| Formula | Symmetry | Functional | Estimated energy separation from the Ce³⁺ 5d state to the conduction band minimum [eV] |
|---|---|---|---|
| La3AlO6 | Cmc21 | r2SCAN+U, at the ground state's structure | 0.50 |
| Ba3Ga2N4 | Pnna | r2SCAN+U, at the ground state's structure | 0.12 |
| Sr₂Si₅N₈ | Pnma, orthorhombic | PBEsol, at the ground state's structure | 1.07 |
| LiGd₂SiB₃O₁₀ | P1̄, triclinic | r2SCAN+U, at the ground state's structure | 0.66 |